Simulation summary

hybrid DFT (HSE06) predicts that Cu8Ni [I4/mmm, no. 139] (remark: doubtful: it includes the strain energy of another functional's geometry) has a heat of formation of 0.0 eV/atom.
DFT (r2SCAN) predicts that Co3Pt2Pd2Ni [P-4m2] has a unit-cell edge length a of 3.824 Å and a unit-cell parameter c of 7.224 Å.
r2SCAN+D3(BJ) predicts that Ga substituting for Te in Bi2TeO5 [Aem2] (1 in 4) has a unit-cell edge length a of 11.29 Å, a b of 16.41 Å, a unit-cell parameter c of 5.488 Å, a mean distance between the dopant and its 3 nearest neighbours of 1.835 Å and a relative change in mean atomic volume of -3.060 %.
BLYP predicts that the (101) surface of Sc5IrZn4 [P4/mmm] (12.8 Å film) has a density of states within about 0.2 eV of the Fermi energy of 0.872 states/eV per atom.
r2SCAN+rVV10 predicts that a neutral Cu monovacancy in BiCu2Sc2 [P4/mbm, no. 127] (supercell size: 30 atoms, reference: pure elements) has an energy of formation of 0.6 eV.
r2SCAN+SOC predicts that a (010) slab of Ag2AsSe3 [Imm2, no. 44] (film thickness 12.0 Å) (remark: doubtful: it includes the strain energy of another functional's geometry) has a surface energy per unit area of 0.2 J/m².
r2SCAN+SOC gives a (010) slab of GaPdCaSr [Amm2, no. 38] (film thickness 10.9 Å) a WF of 3.0 eV.
LC-ωPBE gives W3Se4STe [P1, no. 1] a computed bandgap of 5.3 eV.
DFT-PBEsol gives a Ge dopant on a Si site in PuSi [Pnma, no. 62] (x_Ge = 6.25%) a density of states within about 0.4 eV of the Fermi energy of 2.734 states/eV per atom, a spin polarization around the Fermi energy of 81.94 %, a total spin magnetic moment of the cell of 92.02 Bohr magnetons and a maximum local spin moment of 4.949 Bohr magnetons.
DFT (r2SCAN) gives ordered Ga0.4Al0.6P [Cm, no. 8] a heat of formation of -0.7 eV/atom.
DFT (r2SCAN) predicts that a neutral H interstitial in Ti4Co7Ge6 [Im-3m] (34-atom cell, from the pure elements) has an energy of formation of 0.4 eV.
DFT (r2SCAN) predicts that a (001) slab of NpSi [Cmcm, no. 63] (film thickness 10.2 Å) has a density of states within about 0.2 eV of the Fermi energy of 1.722 states/eV per atom.